Computed values

PBEsol ΔSCF on r²SCAN+rVV10 geometries run on hydroxylated α-Al2O3(0001) termination with 15.3 μ-OH/nm², Al atom (bonded to Cl, and to O of the surface) of intact adsorbed AlCl, coverage 0.73 per nm² (remark: not checked against measurements; partly dissociated, with a bond stretched by over 18%) finished: core-level Al 2p3/2 binding-energy shift (relative to Al bonded to Cl in gaseous aluminium monochloride) = -4.41 eV
HSEsol run on cuprite Cu2O, H_i-H_i complex, in its lowest form at each charge (remark: not checked against measurements) finished: relaxation volume of the defect with charge 0 = 10.9 Å^3, minimum dE_f/dε over defect orientations for biaxial tensile strain in the (001) plane, charge state 0 = -48 meV/%, maximum dE_f/dε over defect orientations for biaxial tensile strain in the (001) plane, charge state 0 = 19 meV/%, dE_f/dε for uniaxial stress ∥ [110] (ε > 0 in tension, q = 0, min. over orientations) = -56 meV/%, strain derivative of the defect formation energy for uniaxial stress along [110] (tensile strain positive), charge state 0, maximum over defect orientations = 27 meV/%
HSE06 ΔSCF run on amorphous SiO2 with an orthorhombic Hf0.5Zr0.5O2(100) overlayer, O atom (bonded to 2 Zr at 2.04 to 2.08 Å and 1 Hf at 2.15 Å; 1.9 Å into the orthorhombic Hf0.5Zr0.5O2 from the interface) in a stack (remark: atoms' shifts narrowly missed their lab check; one small model of the interface; the alloy is an ordered stand-in) finished: O 1s CLS (ref. mean BE inside o-Hf0.5Zr0.5O2) = -0.21 eV
RPBE//rev-vdW-DF2 run on Cu(111) with adsorbed P(CH3)2 (remark: the same calculation in rev-vdW-DF2 missed its lab check) finished: formation energy relative to CH4(g), PH3(g) and H2(g) = 0.93 eV
HSE06 on r²SCAN geometries run on amorphous indium gallium oxide with an atomic In:Ga ratio of 1:1, Ga atom (bonded to 4 O; 2.88 Å from the defect) at interstitial H (charge +1; as a hydroxyl; nearest metals In at 2.6 Å, In at 2.7 Å, Ga at 2.8 Å, In at 2.8 Å and Ga at 2.9 Å) (remark: such values missed their lab check; a learned potential made the glass; the sign means little, as η is near 1) finished: quadrupole interaction constant C_Q of the ⁷¹Ga nucleus = 18.2 MHz
HSE06 run on zincblende Si0.5Ge0.5, F_i-V_Ge complex, an ordered alloy, charge -1, spin 1, about Cs symmetry, nucleus: Si with 1 F at 1.63 Å and 3 Si at 2.34 Å, part of the defect, 4.12 Å from the atom with the most spin finished: spin density integrated over the atom's Voronoi cell = 0.001 electrons, p contribution to the site's PAW-sphere spin magnetisation = 0.001 electrons
PBEsol run on polar Pca2₁ HfO2 containing Gd on 12.5% of cation sites together with compensating O-site vacancies on 3.12% of O sites, (001) film at -2% biaxial strain, one quasi-random Hf28Gd4O62 cell (remark: not checked against measurements) finished: mean static dielectric constant at fixed strain = 22.2, static dielectric constant normal to the film at fixed strain = 24.6, mean electronic dielectric constant = 5.03, clamped static relative permittivity along a (long axis) = 19.6, ε22(0), electronic plus ionic, at fixed strain = 22.3, clamped static relative permittivity along the polar axis c = 24.6
ωB97X-D3(BJ) run on gaseous RhCl(PF3)⁻, doublet, anion of: chloro(trifluorophosphine)rhodium finished: Rh–Cl interatomic distance = 2.361 Å, Rh–P interatomic distance = 2.061 Å, Cl–Rh–P angle = 179 °
RPBE on r²SCAN geometries run on Ti2N [P42/mnm], Sn_N, rich limits set by the pure elements or spontaneous vacancies, ignoring other compounds (remark: not checked against measurements) finished: solution energy of Sn under Ti-rich conditions, relative to bulk Sn = 5.15 eV, solution energy of Sn under N-rich conditions, relative to bulk Sn = 8.70 eV
r²SCAN on HSE06 geometries run on diamond cubic Si [Fd-3m], Sb on Si's site next to interstitial C, charge 0, spin 1/2, about Cs symmetry, nucleus: Si with 4 Si at 2.34 to 2.36 Å, 5.69 Å from the atom with the most spin, mean of 2 alike (remark: the isotropic part lacks core polarization) finished: ²⁹Si isotropic hf coupling (Axx + Ayy + Azz)/3 = -13.1 MHz, ²⁹Si anisotropic hyperfine parameter b (with A∥ = a + 2b) = -0.99 MHz
PBE0-D3(BJ)//ωB97X-D3(BJ) run on the gas-phase dissociative electron attachment e⁻ + Ga(acac)2 → Ga(acac)⁻ + acac, acac: acetylacetonato (remark: not checked against measurements) finished: reaction threshold energy from thermochemistry at 0 K = 1.69 eV
BEEF-vdW on rescaled rev-vdW-DF2 geometries run on one W atom filling a single Ni vacancy 0.5 Å beneath the Ni/Si-terminated (111) facet of NiSi, axes b < a < c (remark: the same calculation in rev-vdW-DF2 missed its lab check on pure metals) finished: reaction energy for substituting W for Ni, consuming solid W and forming ferromagnetic solid Ni = 2.21 eV, segregation energy relative to the equivalent site 4.0 Å below the surface (negative if this site is favored) = 0.41 eV